Simulation summary

Compound  Space group  Method  Remark  Result
AlCrF₆Ga  C2  r2SCAN+U  -  mean spins with what they induce (Cr) 4 μB
CoSiTb  P4/nmm  r2SCAN  -  mean spins with what they induce (Co) 0.64 μB
SrCaFeSnO6  F-43m  r2SCAN  -  mean spins with what they induce (Fe) 3.98 μB
LaVGe3  P63/mmc  r2SCAN  -  mean spins with what they induce (V) 1.55 μB
MnRbSe₃Ti  P2₁/m  r2SCAN  With all its spins parallel, the crystal lies 56 meV per spin above this order in r2SCAN+rVV10, which is far less than in the model. So its spins don't follow the model, and none of these values can be relied on  mean spins with what they induce (Mn) 4.53 μB; mean spins with what they induce (Ti) 0.81 μB
Cr₃Hf₂Ir  P6₃/mmc  r2SCAN  -  mean spins with what they induce (Cr) 1.77 μB
AgFeOSe  P4/nmm  r2SCAN  -  mean spins with what they induce (Fe) 4.7 μB
Cl₅FeMgTl  C2/c  r2SCAN+U+rVV10  -  mean spins with what they induce (Fe) 4 μB